DFT results

ZnTe, (1 1 0) face, 10.9 Å film; PBE; calculated bandgap: 1.60 eV; vs measured: bulk ZnTe (F-43m): band gap 2.26 eV (bulk)
CsKAgGaF6 in F-43m; SevenNet-0 (machine-learned potential); volume per atom: 17.2 Å³ per atom
ScZnAlO₄ in R3m, (11-20) face, 4.9 Å film; HSEsol; ionization potential (IP): 7.04 eV
KCoMnAs₂ in I-4m2; PET-OMat-S (machine-learned potential); volume per atom: 20.7 Å³ per atom